First-principles data

Calculations on a N–Sn defect pair (N_{O}–Sn_{Ga}) in monoclinic Ga2O3 (charge +1, spin 1/2, on the Ga site with 6 O at a mean 2.00 Å and the O site with 3 Ga at a mean 1.87 Å, about Cs symmetry, nucleus: O with 3 Ga at 1.85 to 1.98 Å, 2.66 Å from the atom with the most spin) with r²SCAN on HSE06 geometries (remark: in a test radical the isotropic part was over 25% off the all-electron value) yield an isotropic hyperfine parameter a for ¹⁷O of -26.7 MHz and an A_dip(¹⁷O) (A∥ = A_iso + 2A_dip) of -12.3 MHz.

With PBEsol on HSE06 geometries, we obtain for a F–P defect pair (F_{O}–P_{Si}) in hafnon (HfSiO4) (charge +1, spin 1/2, about Cs symmetry, nucleus: O with 1 P at 1.54 Å and 2 Hf at 2.20 to 2.41 Å, 1.54 Å from the atom with the most spin, mean of 2 alike) (remark: this charge is never the stable one) an isotropic hyperfine parameter a for ¹⁷O of -34.0 MHz, an A_dip(¹⁷O) (A∥ = A_iso + 2A_dip) of -15.2 MHz, a ¹⁷O quadrupolar coupling constant CQ of -4.88 MHz and a site spin magnetisation (Voronoi-cell integration) of 0.089 electrons.

Calculations on a Sc–H defect pair (Sc_{Hf}–H_{i}) in monoclinic HfO2 (charge +1, spin 1/2, about C1 symmetry, nucleus: O with 3 Hf at 2.05 to 2.13 Å, 2.72 Å from the atom with the most spin) with DD-PBE0 on HSE06 geometries yield an isotropic hyperfine parameter a for ¹⁷O of -4.79 MHz, an A_dip(¹⁷O) (A∥ = A_iso + 2A_dip) of -7.44 MHz, a ¹⁷O quadrupolar coupling constant CQ of 0.70 MHz and a site spin magnetisation (Voronoi-cell integration) of 0.042 electrons.

Calculations on a S–O defect pair (S_{O}–O_{i}) in low quartz (SiO2) (charge -1, spin 1/2, about C1 symmetry, nucleus: O with 2 Si at 1.60 to 1.64 Å, 3.03 Å from the atom with the most spin) with DD-PBE0 on HSE06 geometries (remark: this charge is never the stable one) yield an isotropic hyperfine parameter a for ¹⁷O of -2.21 MHz, an A_dip(¹⁷O) (A∥ = A_iso + 2A_dip) of -1.49 MHz, a ¹⁷O quadrupolar coupling constant CQ of -5.85 MHz and a site spin magnetisation (Voronoi-cell integration) of 0.010 electrons.

With DD-PBE0 on HSE06 geometries, we obtain for a C–Hf defect pair (C_{O}–Hf_{Zr}) in monoclinic ZrO2 (charge +1, spin 1/2, on the O site with 3 Zr at a mean 2.09 Å, about C1 symmetry, nucleus: O with 2 Zr at 2.06 to 2.11 Å and 1 Hf at 2.08 Å, 2.77 Å from the atom with the most spin) an isotropic hyperfine parameter a for ¹⁷O of -10.9 MHz, an A_dip(¹⁷O) (A∥ = A_iso + 2A_dip) of -4.01 MHz, a ¹⁷O quadrupolar coupling constant CQ of -0.87 MHz and a site spin magnetisation (Voronoi-cell integration) of 0.026 electrons.

Calculations on F on O's site next to N on O's site in θ-Al2O3 in C2/m (charge -1, spin 1/2, on the O site with 3 Al at a mean 1.83 Å and the O site with 4 Al at a mean 1.93 Å, about C1 symmetry, nucleus: O with 3 Al at 1.78 to 1.88 Å, 3.4 Å from the atom with the most spin) with DD-PBE0 on HSE06 geometries (remark: this charge is never the stable one) yield an isotropic hyperfine parameter a for ¹⁷O of -95.3 MHz, an A_dip(¹⁷O) (A∥ = A_iso + 2A_dip) of -5.98 MHz, a ¹⁷O quadrupolar coupling constant CQ of 3.12 MHz and a site spin magnetisation (Voronoi-cell integration) of 0.064 electrons.

With r²SCAN on HSE06 geometries, we obtain for a Ti–vacancy defect pair (Ti_{Mg}–V_{Mg}) in MgO in Fm-3m, cubic (charge -1, spin 1/2, about Cs symmetry, nucleus: O with 1 Ti at 2.10 Å and 5 Mg at 2.11 to 2.12 Å, 2.1 Å from the atom with the most spin, mean of 2 alike) (remark: in a test radical the isotropic part was over 25% off the all-electron value) an isotropic hyperfine parameter a for ¹⁷O of -2.89 MHz and an A_dip(¹⁷O) (A∥ = A_iso + 2A_dip) of -3.91 MHz.

Calculations on a Hf–Mg defect pair (Hf_{In}–Mg_{In}) in bixbyite In2O3 in Ia-3, cubic (charge +1, spin 1/2, on the In site with 6 O at a mean 2.18 Å and the In site with 6 O at a mean 2.19 Å, about C1 symmetry, nucleus: O with 1 Mg at 2.18 Å and 2 In at 2.19 to 2.29 Å, with the most spin) with PBEsol on HSE06 geometries yield an isotropic hyperfine parameter a for ¹⁷O of -21.8 MHz, an A_dip(¹⁷O) (A∥ = A_iso + 2A_dip) of -76.1 MHz, a ¹⁷O quadrupolar coupling constant CQ of -8.21 MHz and a site spin magnetisation (Voronoi-cell integration) of 0.519 electrons.